α-cristobalite SiO2(101) with 4.9 single silanols per nm², band of the O-H stretch of weakly hydrogen-bonded OH bonded to Si (one mode per cell) at the reacting site before the step O-MoCl4* + N2H4 → O-MoCl3(NHNH2)* + HCl (earlier: MoCl5 binds at O-H and loses Cl as HCl), 1.6 nm² cell by DFT-PBEsol (remark: not checked against measurements) → IR intensity per cell with the field normal to the surface 210 km/mol